Calculated properties

[DFT (r2SCAN)] LaYPt4Sn2 (P-6m2, hexagonal): absorptive part of the interband relative permittivity at 0.5 eV = 57, absorptive part of the interband relative permittivity at 0.75 eV = 40, absorptive part of the interband relative permittivity at 1 eV = 31, absorptive part of the interband relative permittivity at 1.25 eV = 16, absorptive part of the interband relative permittivity at 1.5 eV = 11, absorptive part of the interband relative permittivity at 2 eV = 8.9
[DFT (r2SCAN)] Sr3Pt2Au (Cmmm, orthorhombic): absorptive part of the interband relative permittivity at 0.5 eV = 9.2, absorptive part of the interband relative permittivity at 0.75 eV = 5.8, absorptive part of the interband relative permittivity at 1 eV = 6.7, absorptive part of the interband relative permittivity at 1.25 eV = 9.7, absorptive part of the interband relative permittivity at 1.5 eV = 15, absorptive part of the interband relative permittivity at 2 eV = 18
[r²SCAN+rVV10] TaNbCTe2 (P3m1): absorptive part of the interband relative permittivity at 3 eV = 14, absorptive part of the interband relative permittivity at 5 eV = 10
[DFT (r2SCAN)] La3RhAu (Cmcm, orthorhombic): absorptive part of the interband relative permittivity at 3 eV = 10, absorptive part of the interband relative permittivity at 5 eV = 7.6
[DFT (r2SCAN)] SrMgIn2 (Cmcm, orthorhombic): absorptive part of the interband relative permittivity at 3 eV = 13, absorptive part of the interband relative permittivity at 5 eV = 3.1
[DFT (r2SCAN)] Y3Ir (Pnma, orthorhombic): absorptive part of the interband relative permittivity at 0.5 eV = 73, absorptive part of the interband relative permittivity at 0.75 eV = 42, absorptive part of the interband relative permittivity at 1 eV = 30, absorptive part of the interband relative permittivity at 1.25 eV = 21, absorptive part of the interband relative permittivity at 1.5 eV = 20, absorptive part of the interband relative permittivity at 2 eV = 15
[DFT (r2SCAN)] ZrNi4Al (F-43m, cubic): absorptive part of the interband relative permittivity at 3 eV = 17, absorptive part of the interband relative permittivity at 5 eV = 9.5
[DFT (r2SCAN)] SrPdAl4 (Cmcm, orthorhombic): absorptive part of the interband relative permittivity at 3 eV = 12, absorptive part of the interband relative permittivity at 5 eV = 5.1